Task: estimate the ωB97X-D3(BJ) result for Pt(CH₃)₂(CO)₂ + N₂H₄ → Pt(CH₃)₂(NH₂)₂(CO)₂ (gas phase, oxidative addition).
Answer: partial charge on the product's platinum atom (Hirshfeld scheme) 0.54 e